Calculated properties

| compound | symmetry | case | functional | remark | isotropic ⁹¹Zr hyperfine coupling a [MHz] |
|---|---|---|---|---|---|
| monoclinic ZrO2 | P2_1/c | Ni-on-Zr substitution, charge +2, spin 1, about C1 symmetry, nucleus: Zr with 7 O at 2.03 to 2.38 Å, 2.38 Å from the atom with the most spin | HSE06 | hardly checked against measurements for such a metal; a lower, rearranged state exists; the isotropic part is numerically unsure by about 3 MHz; the isotropic part lacks core polarization | 8.51 |